crystal	case	method	remark	result
monoclinic HfO2	Sc–Li complex (Sc_Hf–Li_i)	HSE06	some electrons of Sc_Hf–Li_i(-1) may be the host's own	binding energy (positive = bound) for (Sc_Hf-Li_i)^{1-} from Sc_Hf^{1-} + Li_i^{0} 0.32 eV
m-ZrO2	Nb–O complex (Nb_Zr–O_i)	r2SCAN	Nb_Zr–O_i(+1) is lower with its parts further apart	binding energy (positive = bound) for (Nb_Zr-O_i)^{1+} from Nb_Zr^{1+} + O_i^{0} -0.15 eV